DFT results

Crystal  Case  Functional  Remark  Standard deviation σ of the entire In, Ga and H hyperfine pattern in ESR [mT]  Square root of the second central moment of the full EPR spectrum due to In, Ga and H hyperfine interactions without the nucleus contributing most [mT]  Spin-density participation ratio normalised to a cell of about 170 atoms
amorphous InGaZnO4  O vacancy (charge +1; the missing O was bonded to 1 In and 2 Ga; nearest metals Ga at 2.2 Å, In at 2.3 Å, Ga at 2.9 Å, In at 2.9 Å and Zn at 3.6 Å)  LAK on r2SCAN geometries  not checked against measurements; a learned potential made the glass; this form is never the stable one in HSE06  182.2  49.6  0.053